Computed values

transition-state theory on HSE06-D3(BJ)//r2SCAN+rVV10 gives NH3 adsorbed on a full inhibitor layer of acetic acid (bound by AcOH + OH* → C2H3O2* + H2O; 3.4 per nm²) on a-SiO$_{2}$ slab with 4.1 surface OH per nm² (in-plane cell area 1.45 nm²) (remark: r2SCAN+rVV10 missed its lab check on layers' densities and losses; one patch of a glass that a learned potential made; the slab has a lower form) an Arrhenius activation energy of molecular desorption at 250 °C of 0.39 eV, a log10 of the first-order rate constant for molecular desorption in s⁻¹ at 150 °C of 10.9, a log10 of the first-order rate constant for molecular desorption in s⁻¹ at 250 °C of 11.8, a log10 of the first-order rate constant for molecular desorption in s⁻¹ at 350 °C of 12.4 and a log10 of the first-order rate constant for molecular desorption in s⁻¹ at 450 °C of 12.8.

r2SCAN + defect scattering theory predicts that chlorine replacing aluminum in tetragonal Al$_{3}$Nb (No. 139) (Al site (2b) in the TiAl3-type structure) (remark: not checked against measurements; only the initial slope, as a whole at.% may add far less; may not be converged with the cell's size) has an average residual resistivity per at.% over crystal directions, dilute limit of 114 μΩ cm per at.%, a dilute-limit defect resistivity per at.% for current along a of 114 μΩ cm per at.% and a c-axis residual resistivity per atomic percent in the dilute limit of 114 μΩ cm per at.%.

transition-state theory on RPBE gives a lone Mo adatom on the Al-alloyed Co(0001) surface, with Al in 25% of top-layer sites (remark: not checked against measurements; the added element's arrangement is assumed; the prefactor is assumed, and may be tenfold off) a single-path rate of place exchange between adatom and surface atom at 25 °C of 5.2e-12 s⁻¹, a single-path rate of place exchange between adatom and surface atom at 100 °C of 3.2e-07 s⁻¹, a single-path rate of place exchange between adatom and surface atom at 250 °C of 0.090 s⁻¹ and a single-path rate of place exchange between adatom and surface atom at 400 °C of 94 s⁻¹.

HISS predicts that interstitial H near the interface of nitrided SiO2 on 4H-SiC(11-20) (1.5 Å into the 4H-SiC from interface 2, bonded to 1 N at charge +1, bonded to 2 Si at charge -1, Fermi level at the VBM of 4H-SiC, against H2 molecules) (remark: one site in one model; not checked against measurements) has a formation energy, charge state +1 of -0.12 eV and a formation energy, charge state 0 of 2.22 eV.

ωB97M-V/C-PCM//B3LYP-D4 gives the aqueous cleavage of the Ge-F bond of [GeF4-F]⁻ by water (helped by HF) (3 further explicit waters, etchant at 1 mol/L, an alternative to the lowest path found, associative path) (remark: this method missed its lab check) a Δ‡G at 25 °C (greatest increase from the reactants or any preceding local minimum) of 75.8 kJ mol⁻¹.

LDA on r2SCAN+rVV10 geometries gives Al substituting for Hf at the 180° domain wall on (100) in ferroelectric orthorhombic (Pca2_1) HfO$_{2}$ (with the tetragonal pattern reversed and the polar layers in register, charge -1, defect at (0, 0, 0) of the non-polar parent's cell, one defect per 51 Å² of wall, wall moving with oxygen crossing the cation plane) (remark: not checked against measurements) a total barrier to moving the same area of domain wall with no defect present of 0.124 eV.

scalar-relativistic r2SCAN gives an isolated Cd⁰–Au⁰ atom pair (spin-polarized (unrestricted), lowest state found) a ⟨S²⟩ at 0.4 Å of 0.76, a ⟨S²⟩ at 0.45 Å of 0.86, a ⟨S²⟩ at 0.5 Å of 1.76, a ⟨S²⟩ at 0.6 Å of 0.75, a ⟨S²⟩ at 0.7 Å of 0.76 and a ⟨S²⟩ at 0.8 Å of 0.76.

PBEsol on r2SCAN geometries gives an additional vanadium atom in the amorphous SiO$_{2}$ matrix (q = +3, midgap Fermi level, mean over the most stable site in each supercell) (remark: not checked against measurements; a learned potential made the glass) a solution energy referenced to bulk V of 5.83 eV and an E$_{sol}$ vs. isolated V atom of -0.15 eV.